Simulation summary

Cs₃TeBr in Cmcm, No. 63 by r2SCAN+rVV10 -> enthalpy of formation -1.5 eV atom⁻¹